According to PET-MAD-S 1.6 (machine-learned potential), D019 Ir3Mo (under biaxial strain of +2.4% in the (11-20) plane, other dimensions fixed) has an energy relative to the unstrained cell of 33.17 meV/atom and a mean in-plane stress, positive in tension of 14.52 GPa.
At the PET-OMAD-S (machine-learned potential) level, GaIn3N4 [#215] shows an energy of formation of -0.13 eV per atom.